First-principles data

When a surface Mo atom (bonded to O and 10 Mo, and to O of the adsorbate; 1.1 Å below the adsorbate-free surface's top heavy atom; one of 4 alike) beside reacted H2O2 (split into 2 × OH (on Mo)) on Mo(110), with half a layer of O in threefold hollows (2×1) (coverage 0.89 per nm²) is calculated with RPBE ΔSCF on r2SCAN+rVV10 geometries (remark: other products may be lower), the Mo 3d5/2 XPS peak position on a Fermi-referenced binding-energy scale calibrated with one measured line is 228.08 eV and the binding energy offset of the molybdenum 3d5/2 photoemission peak from the substrate's own peak is 0.19 eV.